First-principles data

Compound; Symmetry; System; Theory; Remark; Result
Mo(NH3)Cl4* decomposition to Mo(NH2)Cl4* + H* over Mo/N-terminated β-Mo2N(001); -; -; RPBE//rev-vdW-DF2; -; ETS − EIS, with the adsorbed reactant as initial state 1.34 eV
a 6-atom Ag cluster on Ru(0001); -; lowest form found, unreacted with the surface; RPBE; the same calculation in r2SCAN+rVV10 missed its lab check; "Eb = [n E_adatom/slab − E_cluster/slab − (n − 1) E_slab]/n 0.05 eV; reaction energy for cluster(N) → cluster(N−1) + isolated adatom, all adsorbed 0.10 eV; E_f/atom, referenced to the bulk metal -0.18 eV; energy released per atom on forming the adsorbed cluster from free gas-phase atoms (positive if exothermic) 2.20 eV; dissociation energy into adsorbed 4-atom and 2-atom clusters 0.16 eV; dissociation energy into adsorbed 3-atom and 3-atom clusters 0.14 eV"
Hacac* on Mo(321); -; Hacac: acetylacetone (enol); rev-vdW-DF2; this method missed its lab check on binding energies; "adsorption free energy in the harmonic approximation at 200 °C and 10 Pa -1.45 eV; adsorption free energy in the harmonic approximation at 300 °C and 10 Pa -1.15 eV; adsorption free energy in the harmonic approximation at 400 °C and 10 Pa -0.86 eV"
nickel; Fm-3m; O interstitial (O(i)), FM order, most stable configuration, 6 Ni around O, O from H2O decomposition with H2 evolution; PBEsol on rescaled RPBE geometries; the same calculation in RPBE missed its lab check on heats of solution; "solution energy without ZPE correction 3.11 eV; solution energy including RPBE zero-point energy 2.89 eV"
wurtzite aluminium nitride; P63mc; Sn interstitial (Sn(i)), in the lowest-energy configuration along its migration path; r²SCAN; "depends on the cell's size; a rival form or path lies close; not checked against measurements"; "P_min (q = 0), lowest principal value of the elastic dipole tensor Pij (P > 0 for expansion) 31.8 eV; intermediate eigenvalue of the elastic dipole tensor in charge state 0 (positive for lattice expansion) 37.6 eV; largest eigenvalue of the defect force-dipole tensor at charge 0 (positive when the defect expands the lattice) 42.5 eV"
polar Pca2₁ phase of HfO2 with 3.12 cat.% Ba and compensating vacancies on 1.56% of O sites; -; (111) film biaxially strained by -3%, one Hf31BaO63 SQS, P reversal in 32 f.u., lowest path found, path unconstrained; r²SCAN+rVV10; -; "transition-state cell volume normalized per cation site 32.30 Å³; calculated Eg (at the transition state) 4.40 eV"
the reaction MoCl3* → MoCl2* + Cl* on Mo/Si-terminated tetragonal MoSi2(110); -; -; optB88-vdW//rev-vdW-DF2; "the same calculation in rev-vdW-DF2 missed its lab check; no saddle, and the path may rise further"; activation energy along the proposed path, from the adsorbed reactant 0.06 eV
intermediate of the gas-phase silylation Ir(MeCp)(cod) + SiH4 → Ir(SiH3)(cod) + MeCpH; -; "singlet, whose only reacting bonds are the old Ir-C and the new Ir-Si; MeCpH: 1-methylcyclopentadiene, cod: 1,5-cyclooctadiene"; ωB97M-V//ωB97X-D3(BJ); not checked against measurements; enthalpy relative to the separated reactants at 298 K 47.1 kJ mol⁻¹
the aqueous cleavage of the Si-Si bond of SiH2(SiH3)-SiH3 (a cluster model of silicon) by F⁻; -; 1 further explicit water, etchant at 1 mol/L, associative path; B3LYP-D4/C-PCM; "this method missed its lab check; rough, as its top isn't a saddle; with so few waters the separated reactants lie too high, so the etchant seems too reactive"; free energy rise between the two structures that determine the ωB97M-V barrier (25 °C) 84.6 kJ mol⁻¹
MeCN adsorbed on bare Cu(111); -; molecular adsorption, coverage 1.14 nm⁻²; r²SCAN+rVV10; -; "slab deformation energy 0.07 eV; adsorbate contribution to the deformation energy 0.03 eV; interaction energy (E_int) of the distorted fragments, adsorbate and surface -0.72 eV; E_ads,nl (nonlocal dispersion part of the adsorption energy) -0.23 eV; ZPE change on adsorption 0.02 eV; highest harmonic wavenumber of the adsorbate 3120 1/cm"
1,3-dimethylimidazol-2-ylidene adsorbed on amorphous SiO2 with 4.1 F per nm²; -; coverage 0.69 per nm², intact; HSE06-D3//r²SCAN+rVV10; "not checked against measurements; one small patch, and a learned potential made the glass; the surface is metastable, as it has a lower form"; adsorption energy, negative when adsorption is favourable -1.60 eV
indium gallium zinc oxide; P2/m; In-site Hf (Hf(In)), ordered cations, ground-state configuration in each charge state; HSE; not checked against measurements; "V_rel (q = +1, EF = VBM) 0.5 Å³; V_rel (q = +1, EF = CBM) 4.2 Å³; formation energy shift per percent of tensile biaxial (001) strain, q = +1, at EF = EV 56 meV/%; formation energy strain slope, uniaxial tension ∥ [100], q = +1, EF − E_VBM = 0 2 meV/%"
Cu–Os pair (neutral atoms, isolated); -; lowest electronic state obtained, classical binary collision, repulsive part of the potential only, osmium on copper at rest, incident energy in the lab frame; scalar-relativistic r²SCAN; not checked against measurements; "nuclear stopping cross-section εn at an incident energy of 399 eV 632 eV Å²; nuclear stopping cross-section εn at an incident energy of 1198 eV 1240 eV Å²; nuclear stopping cross-section εn at an incident energy of 3994 eV 2400 eV Å²; nuclear stopping cross-section εn at an incident energy of 11981 eV 4080 eV Å²"
Mn-doped Σ5 (001) twist grain boundary of fcc Rh; -; substitutional solute on the Rh site, 1.38 atoms nm⁻²; r²SCAN + Landauer transport; "this method missed its lab check on pure metals' clean boundaries; what a magnetic solute adds depends strongly on the functional; may not be converged"; "excess specific resistance relative to the clean boundary 0.045 fΩ m²; specific resistance 0.443 fΩ m²; mean reflection coefficient for electrons 51.3 %; conductance per area from the Landauer formula 1.159 ×10¹⁵ S/m²"
three-coordinated Si dangling-bond site (all three neighbours O) near the interface of SiO2 on a Si(001) substrate, interface model 3; -; 3.6 Å into the amorphous SiO2 from interface 2, total charge 0, reaction: Si• + H2O → Si-OH + H; r²SCAN; "one path at one site in one model; the released atom ends up bonded, not free; not checked against measurements"; activation energy of the forward reaction 0.93 eV
gas-phase reaction e + CClBrI2 → CClI2 + Br⁺ + 2e; -; -; PBE0-D3(BJ)//ωB97X-D3(BJ); -; thermodynamic threshold energy at 0 K 13.85 eV
the gas-phase dissociative ionization e⁻ + CHF2Cl → CHFCl + F⁺ + 2 e⁻; -; -; ωB97M-V//ωB97X-D3(BJ); -; thermodynamic threshold energy at 0 K 22.50 eV
gaseous Al(C2H5)F2; -; at 10 Pa with 100 Pa N2 as the bath gas; unimolecular rate theory on ωB97M-V//PBE0-D3(BJ); this method missed its lab check on main-group rates; "log10(k_tot/s⁻¹) for one-step unimolecular decomposition at 100 °C -11.3; log10(k_tot/s⁻¹) for one-step unimolecular decomposition at 200 °C -6.3; log10(k_tot/s⁻¹) for one-step unimolecular decomposition at 300 °C -3.0; log10(k_tot/s⁻¹) for one-step unimolecular decomposition at 400 °C -0.6; temperature giving a total first-order rate constant of 0.01 s⁻¹ for one-step unimolecular decomposition 340 °C"
gas-phase MnH(CO)3 fragmentation yielding MnH(CO)2 and CO; -; -; PBE0-D3(BJ)//ωB97X-D3(BJ); "not checked against measurements; a ground state's spin is unsure"; BDE at 0 K 1.08 eV
CaPd5; P6/mmm; -; r²SCAN; not checked against measurements; "spin-summed Fermi surface area 31.9 Å⁻²; average carrier speed at the Fermi level 4.88 ×10⁵ m/s; N(EF) 0.866 states/(eV atom)"
Si(100)-(2×1), with one Cl on each dimer atom; -; "etch step (*Ge)2SiCl2 + Cl2(g) → (*Ge)SiCl3 + *GeCl (Cl2 breaking the Si-Ge back bond; once the site has reacted with 1 Cl2; Ge in place of two of the site's Si neighbours), 1.18 nm² cell"; r²SCAN+rVV10; "this method missed its lab check on barriers; a lower path may exist; includes the strain of a crowded layer"; "E(TS) − E(adsorbed state) 0.53 eV; transition state energy with respect to the separated reactants 0.36 eV; energy barrier for the back reaction 2.95 eV; overall activation energy, taken as the largest climb from any state to a later one 0.53 eV"
undoped tetragonal ZrO2 (P42/nmc) with charge-uncompensated vacancies on 1.56% of O sites; -; clamping: polar-phase (111) plane at -2% biaxial strain, orientation: lowest in energy for this phase, cell: Zr32O63; r²SCAN+rVV10; not checked against measurements; "shortest lattice parameter of the pseudocubic cell 5.061 angstrom; intermediate pseudocubic lattice constant 5.063 angstrom; longest edge of the pseudocubic cell 5.204 angstrom"
gaseous InMeI⁺; -; singlet, cation of: iodo(methyl)indium; ωB97X-D3(BJ); -; "d(In–C) 2.090 angstrom; d(In–I) 2.506 angstrom; C-In-I bond angle 180 degrees"
hexagonal lanthanum sesquioxide; -; interstitial O (O(i)), defect charge 0, at the O position coordinated by 6 lanthanum atoms at 2.73 Å; r²SCAN; -; "Bader charge of one O atom 0.0 Å from the defect center -0.76 e; Bader charge of one O atom 1.5 Å from the defect center -0.76 e; Bader charge of one La atom 2.4 Å from the defect center 2.10 e; Bader charge of one La atom 2.5 Å from the defect center 2.09 e; Bader charge of one La atom 2.6 Å from the defect center 2.10 e; Bader charge of one O atom 2.6 Å from the defect center -1.34 e"